Calculated properties

1. RaIr<sub>2</sub>O<sub>6</sub> [P-31m]: r2SCAN meta-GGA bulk elastic modulus 94 GPa